{"formula": "PbCl2-type barium bromide", "xc": "HSE", "calculated bandgap [eV]": 5.54}